Formula; Space group; Case; Functional; Remark; E − E(P63mc, form 1) [meV/atom]
moissanite-6H (carborundum); -; initial space group P63mc, form 2; PW91; doubtful: it includes the strain energy of another functional's geometry; -0.15
6H-ZnS; P63mc; started as P63mc (form 2); PET-MAD-S 1.6 (machine-learned potential); -; -0.52